Simulation summary

Calculations on NiAs-type CrTe (P63/mmc, hexagonal) (-3% biaxial strain in (0001), no Poisson relaxation) with DFT (PBEsol) yield a mean nearest-neighbour (NN) spacing of 2.696 angstrom, a distance from chromium to the closest atom in its first coordination shell of 2.696 angstrom and a longest Cr bond length in the first coordination shell of 2.953 angstrom.

With DFT (PBEsol), we obtain for a sheet of AgBr a mean nearest-neighbour (NN) spacing of 2.704 angstrom, a separation of the outermost nuclei along the surface normal of 3.880 angstrom, an a-axis lattice constant of 4.246 angstrom and an average Ag-site bond length (7 nearest neighbors) of 2.804 angstrom.

With DFT (r2SCAN), we obtain for BaZrO3 (P4mm) (on the lattice of PbZrO3) a mean nearest-neighbour (NN) spacing of 2.254 angstrom and an average Ba-site bond length (4 nearest neighbors) of 2.926 angstrom.

Calculations on delta-TiN ([111] axis strained by +1.5%, remaining dimensions unchanged) with DFT (PBE) yield a mean nearest-neighbour (NN) spacing of 2.135 angstrom, a distance from titanium to the closest atom in its first coordination shell of 2.135 angstrom and a longest Ti bond length in the first coordination shell of 2.135 angstrom.

Calculations on Co4B3 (C2/c, monoclinic) ([100] axis strained by +1%, remaining dimensions unchanged) with DFT (PBEsol) yield a mean nearest-neighbour (NN) spacing of 1.952 angstrom, a distance from cobalt to the closest atom in its first coordination shell of 1.981 angstrom and a longest Co bond length in the first coordination shell of 2.230 angstrom.

Calculations on Ti2VMoSi8 (C222, orthorhombic) (shear strain of +2.25% between the [100] and [001] directions) with DFT (PBE) yield a mean nearest-neighbour (NN) spacing of 2.509 angstrom, a distance from vanadium to the closest atom in its first coordination shell of 2.527 angstrom and a longest V bond length in the first coordination shell of 2.754 angstrom.

Calculations on Ti2ZrMoC4 (C2/m) (-1.5% biaxial strain in the (001) plane, other dimensions held) with DFT (r2SCAN) yield a mean nearest-neighbour (NN) spacing of 2.161 angstrom, a distance from titanium to the closest atom in its first coordination shell of 2.140 angstrom and a longest Ti bond length in the first coordination shell of 2.235 angstrom.

With rev-vdW-DF2, we obtain for TaSnPtS6 (P3m1, trigonal) ([1-100] axis strained by -3%, remaining dimensions unchanged) a mean nearest-neighbour (NN) spacing of 2.462 angstrom, a distance from platinum to the closest atom in its first coordination shell of 2.373 angstrom and a longest Pt bond length in the first coordination shell of 2.388 angstrom.

With PBE+D3(BJ), we obtain for MoReTe4 (Cm, monoclinic) (shear strain of +2.25% between the [010] and [100] directions) a mean nearest-neighbour (NN) spacing of 2.683 angstrom, a distance from rhenium to the closest atom in its first coordination shell of 2.650 angstrom and a longest Re bond length in the first coordination shell of 3.392 angstrom.

Calculations on Hf2MoN3 (P-3m1) (on the lattice of Hf2ZrN3) with DFT (PBE) yield a mean nearest-neighbour (NN) spacing of 2.261 angstrom and an average Mo-site bond length (6 nearest neighbors) of 2.278 angstrom.

With DFT (r2SCAN), we obtain for BaSrTi2O6 (I4mm) (+2.4% biaxial strain in the (001) plane, other dimensions held) a mean nearest-neighbour (NN) spacing of 2.111 angstrom, a distance from oxygen to the closest atom in its first coordination shell of 1.859 angstrom and a longest O bond length in the first coordination shell of 2.128 angstrom.

With DFT-LDA, we obtain for a 2D sheet of GeSSe a mean nearest-neighbour (NN) spacing of 2.426 angstrom, a separation of the outermost nuclei along the surface normal of 3.034 angstrom, an a-axis lattice constant of 3.467 angstrom, a lattice constant b of 5.966 angstrom and an average Ge-site bond length (6 nearest neighbors) of 2.464 angstrom.

With DFT (PBEsol), we obtain for Fe5B2P (I4/mcm) (+4.5% biaxial strain in the (001) plane, other dimensions held) a mean nearest-neighbour (NN) spacing of 2.132 angstrom, a distance from iron to the closest atom in its first coordination shell of 2.172 angstrom and a longest Fe bond length in the first coordination shell of 2.743 angstrom.

With DFT (r2SCAN), we obtain for ordered Ta0.5Nb0.5C (Pmmn, orthorhombic) (cell parameters taken from TaNbN2) a mean nearest-neighbour (NN) spacing of 2.172 angstrom and an average C-site bond length (6 nearest neighbors) of 2.206 angstrom.

With PBE+D3(BJ), we obtain for ordered Hf0.5Zr0.5O2 (P-3m1, trigonal) (shear strain of +2.25% between the [1-100] and [11-20] directions) a mean nearest-neighbour (NN) spacing of 2.097 angstrom, a distance from zirconium to the closest atom in its first coordination shell of 2.101 angstrom and a longest Zr bond length in the first coordination shell of 2.125 angstrom.

With DFT (PBE), we obtain for ordered Cd0.6Hg0.4Te (R3m, rhombohedral) (+2% biaxial strain in (100), no Poisson relaxation) a mean nearest-neighbour (NN) spacing of 2.901 angstrom, a distance from cadmium to the closest atom in its first coordination shell of 2.898 angstrom and a longest Cd bond length in the first coordination shell of 2.915 angstrom.

With DFT (PBEsol), we obtain for HfTi3O8 (Cm) (+2.25% shear strain between [100] and [010]) a mean nearest-neighbour (NN) spacing of 1.873 angstrom, a distance from titanium to the closest atom in its first coordination shell of 1.737 angstrom and a longest Ti bond length in the first coordination shell of 2.138 angstrom.

With DFT (PBEsol), we obtain for Ag5AuSn2 (Amm2, orthorhombic) (cell parameters taken from Cu5AuSn2) a mean nearest-neighbour (NN) spacing of 2.678 angstrom and an average Ag-site bond length (12 nearest neighbors) of 2.753 angstrom.

Calculations on ReSb4 (P-1, triclinic) (+1% biaxial strain in (100), no Poisson relaxation) with DFT (PBEsol) yield a mean nearest-neighbour (NN) spacing of 2.659 angstrom, a distance from rhenium to the closest atom in its first coordination shell of 2.638 angstrom and a longest Re bond length in the first coordination shell of 2.741 angstrom.

Calculations on NiAu2O4 (I41/a, tetragonal) (+1% biaxial strain in (001), no Poisson relaxation) with DFT (PBE) yield a mean nearest-neighbour (NN) spacing of 1.943 angstrom, a distance from oxygen to the closest atom in its first coordination shell of 1.891 angstrom and a longest O bond length in the first coordination shell of 2.086 angstrom.

Calculations on a sheet of FeBr2 with DFT (PBE) yield a mean nearest-neighbour (NN) spacing of 2.627 angstrom, a separation of the outermost nuclei along the surface normal of 2.998 angstrom, an a-axis lattice constant of 3.736 angstrom and an average Br-site bond length (3 nearest neighbors) of 2.627 angstrom.

Calculations on PbGe3 (P-6m2, hexagonal) (cell parameters taken from SnGe3) with DFT (PBEsol) yield a mean nearest-neighbour (NN) spacing of 2.478 angstrom and an average Pb-site bond length (4 nearest neighbors) of 2.685 angstrom.

Calculations on Hf2TiGeO8 (Cm, monoclinic) (+1% biaxial strain in (001), no Poisson relaxation) with DFT (r2SCAN) yield a mean nearest-neighbour (NN) spacing of 1.905 angstrom, a distance from oxygen to the closest atom in its first coordination shell of 1.747 angstrom and a longest O bond length in the first coordination shell of 2.259 angstrom.

Calculations on a 2D sheet of TaWS2Se2 (in-plane εxx = εyy = +1.5%) with DFT (PBEsol) yield a mean nearest-neighbour (NN) spacing of 2.465 angstrom, a separation of the outermost nuclei along the surface normal of 3.200 angstrom, a distance from selenium to the closest atom in its first coordination shell of 2.545 angstrom and a longest Se bond length in the first coordination shell of 2.597 angstrom.